Calculated properties

When In on Hf's site next to Ti on Hf's site in monoclinic HfO2 (space group P21/c) (charge 0, spin 1/2, about C1 symmetry, nucleus: O with 3 Hf at 2.14 to 2.22 Å and 1 Ti at 2.27 Å, 2.85 Å from the atom with the most spin) is calculated with r²SCAN on HSE06 geometries (remark: a lower, rearranged state exists), the ¹⁷O quadrupole coupling constant is -1.54 MHz and the net unpaired spin inside the atomic Voronoi polyhedron is 0.019 electrons.